formula, symmetry, system, functional, remark, result, measured
MoW₃NbC₅, "P3m1, #156", -, r2SCAN, -, intrinsic resistivity at 300 K 26 μΩ cm, -
GaAuI₄, "I4̄, #82", -, r2SCAN, -, ΔE_f -0.5 eV atom⁻¹, -
Bi₄Rh₄SeS₃, "R3, #146", -, PBEsol, doubtful, average ε_∞ 30.57; polarization-averaged long-wavelength refractive index 5.529, -
AsSeCl, "P3m1, #156", pressure: 3 GPa, HSE06+D3, -, atomic volume 22 Å³ per atom, -
CrNb₆, "C2/m, #12", uniaxial strain ε = +1% along [100], HSE12s, -, calculated band gap 0.0 eV, -
InAsS4, I-4, -, DD-RSH-CAM, -, calculated band gap 3.7 eV, -
AlP, P42/mnm, -, LDA, -, atomic volume 21 Å³ per atom, -
Be₄KSb₃, "P4/mmm, #123", -, HSE06, -, calculated lowest direct band-gap energy E_dir 0.335 eV; direction-averaged hole mass m_h (harmonic mean) 0.171 m_0; Voigt–Reuss–Hill shear modulus 15.21 GPa; E_Hill 40.03 GPa; stiffness matrix element C11 107.1 GPa; stiffness matrix element C12 1.95 GPa, -
ZnPbP2, P-4m2, -, HSE06, -, calculated band gap 0.3 eV, -
BiSnCu, "F4̄3m, #216", -, HSE06, -, atomic volume 24 Å³ per atom, -
Zn₂ZrGe, "P4/mmm, #123", -, r2SCAN, -, ΔE_f -0.4 eV atom⁻¹, -
Au₃Y₂Ca, "P4/mmm, #123", -, revTPSS, -, density of electronic states g(E) within roughly 0.4 eV on either side of the Fermi level 0.632 states/eV per atom, -
CoRu₄Mo, "R3, #146", (0001)-plane biaxial strain: -0.8%, PBEsol, without LO-TO splitting, highest phonon wavenumber at q = 0 (without LO–TO splitting) 251 cm-1, -
NiTi, "P4/nmm, #129", -, HSE06, -, ΔE_f -0.3 eV atom⁻¹, "NiTi (B2, Pm-3m): formation enthalpy -67.7 kJ/mol (298.15 K, calorimetry)"
Al₂GaSc₂N₅, "R3m, #160", -, EV93, -, calculated band gap 0.9 eV, -
TeO₂, "C2, #5", (100)-plane biaxial strain: +1.5%, r2SCAN, -, d_max from Te to its first coordination shell 1.978 Å; strain along the (100) plane normal -1.585 %, -